Computed values

[transition-state theory with Eckart tunneling on ωB97M-V//ωB97X-D3(BJ)] the gas-phase abstraction Rh(acac)3 + H → Rh(CH3C(O)CHC(CH2)O)(acac)2 + H2, acac: acetylacetonate (remark: not checked against measurements): log10 of the reaction efficiency k/k_coll at 100 °C in the high-pressure limit = -5.6, log10 of the reaction efficiency k/k_coll at 200 °C in the high-pressure limit = -4.9, log10 of the reaction efficiency k/k_coll at 300 °C in the high-pressure limit = -4.3, log10 of the reaction efficiency k/k_coll at 400 °C in the high-pressure limit = -3.9
[transition-state theory on r2SCAN+rVV10] clean TiN (100) facet, reaction Ru(dmbd)(CO)3 → Ru(dmbd)(CO)2* + CO* (Ru(dmbd)(CO)3 = tricarbonyl(2,3-dimethylbutadiene)ruthenium) at a full inhibitor layer of acetylacetone (enol) (bound by Hacac → C5H7O2* + ½ H2; 3.4 per nm²), 1.78 nm² surface unit cell, gas-phase pressure of 10 Pa (remark: not checked against measurements; from a constrained structure, not a true saddle; with estimated vibrations): log10 of the reactive uptake coefficient at 250 °C = -37.8
[transition-state theory on rev-vdW-DF2//r2SCAN+rVV10] bare W(110), reaction Hf(NO3)4 → HfN4O12* (with its ring open) at a full inhibitor layer of butanethiol (bound by BuSH → C4H9* + S* + ½ H2; 2.7 per nm²), 1.48 nm² cell, gas at 10 Pa (remark: not checked against measurements; an upper limit; with estimated vibrations): log10 of the reactive uptake coefficient at 250 °C = 0.0
[transition-state theory with Eckart tunneling on ωB97M-V//ωB97X-D3(BJ)] gas-phase reaction HfCl4 + Si(OH)2(OSiH3)2 → Hf(OSi(OH)(OSiH3)2)Cl3 + HCl, second reactant: a molecular model of a geminal silanol; surface modeled: silica (remark: not checked against measurements; another of the model's groups binds in the highest saddle, which may lie too low; overstated, as the saddle lies below the reactants): log10 of the reaction efficiency k/k_coll at 100 °C in the high-pressure limit = -3.4, log10 of the reaction efficiency k/k_coll at 200 °C in the high-pressure limit = -4.2, log10 of the reaction efficiency k/k_coll at 300 °C in the high-pressure limit = -4.7, log10 of the reaction efficiency k/k_coll at 400 °C in the high-pressure limit = -5.0
[transition-state theory on HSE06-D3(BJ)//r2SCAN+rVV10] amorphous SiO₂ with 4.1 OH per 100 Å² of surface, reaction [C4H9O3P]H* + Hf(OtBu)4 → [C4H9O3P]Hf(OtBu)3* + tBuOH (Hf(OtBu)4 = tetrakis(tert-butoxo)hafnium) at a full inhibitor layer of butylphosphonic acid (bound by BuPO3H2 + OH* → PC4H10O3* + H2O; 3.4 per nm²), less one molecule per cell,, 1.45 nm² surface unit cell, gas-phase pressure of 10 Pa (remark: not checked against measurements; an upper limit; one patch of a glass that a learned potential made; the slab has a lower form; with estimated vibrations): log10 of the reactive uptake coefficient at 250 °C = 0.0
[transition-state theory on optB88-vdW//r2SCAN+rVV10] pristine Ru(0001), reaction Mo(cht)(CO)3 → C10H7MoO3* + H* (by C-H scission; Mo(cht)(CO)3 = tricarbonyl(cycloheptatriene)molybdenum), 1.01 nm² surface unit cell, gas-phase pressure of 10 Pa (remark: r2SCAN+rVV10 missed its lab check on sticking probabilities): log10 of the reactive uptake coefficient at 250 °C = 0.0
[transition-state theory with Eckart tunneling on ωB97M-V//ωB97X-D3(BJ)] gas-phase abstraction reaction of WO₂Cl₂ with SiH₃ to give WO₂Cl and SiH₃Cl (remark: not checked against measurements; overstated, as the saddle lies below the reactants; strong spin-orbit coupling is left out): log10 of the reaction efficiency k/k_coll at 100 °C in the high-pressure limit = -1.9, log10 of the reaction efficiency k/k_coll at 200 °C in the high-pressure limit = -2.4, log10 of the reaction efficiency k/k_coll at 300 °C in the high-pressure limit = -2.7, log10 of the reaction efficiency k/k_coll at 400 °C in the high-pressure limit = -2.9
[transition-state theory with Eckart tunneling on ωB97M-V//ωB97X-D3(BJ)] the gas-phase reaction MoO2Br2 + SiH3OH → MoO(OSiH3)(OH)Br2, second reactant: a molecular model of a lone silanol, in its smallest model; surface modeled: silica (remark: not checked against measurements): log10 of the reaction efficiency k/k_coll at 100 °C in the high-pressure limit = -14.7, log10 of the reaction efficiency k/k_coll at 200 °C in the high-pressure limit = -13.0, log10 of the reaction efficiency k/k_coll at 300 °C in the high-pressure limit = -11.8, log10 of the reaction efficiency k/k_coll at 400 °C in the high-pressure limit = -10.9
[transition-state theory with Eckart tunneling on ωB97M-V//ωB97X-D3(BJ)] vapor-phase ligand metathesis of AlH(CH₃)₂ with SiH₂Cl₂ giving Al(CH₃)₂Cl and SiH₃Cl (remark: not checked against measurements; overstated, as the saddle lies below the reactants): log10 of the reaction efficiency k/k_coll at 100 °C in the high-pressure limit = -5.1, log10 of the reaction efficiency k/k_coll at 200 °C in the high-pressure limit = -5.2, log10 of the reaction efficiency k/k_coll at 300 °C in the high-pressure limit = -5.2, log10 of the reaction efficiency k/k_coll at 400 °C in the high-pressure limit = -5.2
[transition-state theory with Eckart tunneling on ωB97M-V//ωB97X-D3(BJ)] gas-phase abstraction Co(tmeda)Cl2 + H → Co(CH3N(CH3)CH2CHN(CH3)CH3)Cl2 + H2, tmeda: tetramethylethylenediamine (remark: not checked against measurements; spin-contaminated; part of the path wasn't followed, so the barrier may be higher): log10 of the reaction efficiency k/k_coll at 100 °C in the high-pressure limit = -8.1, log10 of the reaction efficiency k/k_coll at 200 °C in the high-pressure limit = -6.9, log10 of the reaction efficiency k/k_coll at 300 °C in the high-pressure limit = -6.1, log10 of the reaction efficiency k/k_coll at 400 °C in the high-pressure limit = -5.5
[transition-state theory with Eckart tunneling on ωB97M-V//ωB97X-D3(BJ)] gas-phase oxidative addition Ru(dmbd)(CO)2 + Si2H6 → Ru(SiH3)2(dmbd)(CO)2, dmbd: 2,3-dimethylbutadiene (remark: this method missed its lab check on rates; overstated, as the saddle lies below the reactants; may be far slower at low pressure; another path may be far faster): log10 of the reaction efficiency k/k_coll at 100 °C in the high-pressure limit = -3.0, log10 of the reaction efficiency k/k_coll at 200 °C in the high-pressure limit = -3.7, log10 of the reaction efficiency k/k_coll at 300 °C in the high-pressure limit = -4.1, log10 of the reaction efficiency k/k_coll at 400 °C in the high-pressure limit = -4.3
[transition-state theory with Eckart tunneling on ωB97M-V//ωB97X-D3(BJ)] vapor-phase ligand metathesis of TiF₄ with SiH₂Cl₂ giving TiHF₃ and SiHCl₂F (remark: not checked against measurements): log10 of the reaction efficiency k/k_coll at 100 °C in the high-pressure limit = -18.4, log10 of the reaction efficiency k/k_coll at 200 °C in the high-pressure limit = -15.6, log10 of the reaction efficiency k/k_coll at 300 °C in the high-pressure limit = -13.8, log10 of the reaction efficiency k/k_coll at 400 °C in the high-pressure limit = -12.5
[transition-state theory with Eckart tunneling on ωB97M-V//ωB97X-D3(BJ)] gas-phase protolysis MoOCl4 + CH3CH(CH3)OH → MoO(CH3CH(CH3)O)Cl3 + HCl (remark: this method missed its lab check on rates): log10 of the reaction efficiency k/k_coll at 100 °C in the high-pressure limit = -5.5, log10 of the reaction efficiency k/k_coll at 200 °C in the high-pressure limit = -5.7, log10 of the reaction efficiency k/k_coll at 300 °C in the high-pressure limit = -5.7, log10 of the reaction efficiency k/k_coll at 400 °C in the high-pressure limit = -5.8
[transition-state theory with Eckart tunneling on ωB97M-V//ωB97X-D3(BJ)] vapor-phase conversion of Pt(CH₃)₂ and N₂O to PtO(CH₃)₂ and N₂ via oxygen transfer (remark: this method missed its lab check on rates): log10 of the reaction efficiency k/k_coll at 100 °C in the high-pressure limit = -18.3, log10 of the reaction efficiency k/k_coll at 200 °C in the high-pressure limit = -15.1, log10 of the reaction efficiency k/k_coll at 300 °C in the high-pressure limit = -13.1, log10 of the reaction efficiency k/k_coll at 400 °C in the high-pressure limit = -11.6
[transition-state theory on r2SCAN+rVV10] Si(100)-2×1 fully covered by H–Si–Si–OH dimers with the same orientation along the row, reaction O-[C3H9Si]* + Ru(EtCp)2 → O-Ru(EtCp)* + [C3H9Si]EtCp (Ru(EtCp)2 = bis(ethylcyclopentadienyl)ruthenium) at a full inhibitor layer of (dimethylamino)trimethylsilane (bound by SiMe3(NMe2) + H* → SiC3H9* + C2H7N; 3.4 per nm²), 1.18 nm² surface unit cell, gas-phase pressure of 10 Pa (remark: not checked against measurements; from a constrained structure, not a true saddle; with estimated vibrations): log10 of the reactive uptake coefficient at 250 °C = -67.7
[transition-state theory on rev-vdW-DF2//r2SCAN+rVV10] amorphous HfO2 with 6.7 OH per nm², reaction O-H* + BCl3 → O-BCl2* + HCl, 1.19 nm² cell, gas at 10 Pa (remark: this method missed its lab check on sticking probabilities; one patch of a glass that a learned potential made; the products lie above the transition state; the saddle covers only an earlier part of the step; with estimated vibrations): log10 of the reactive uptake coefficient at 250 °C = 0.0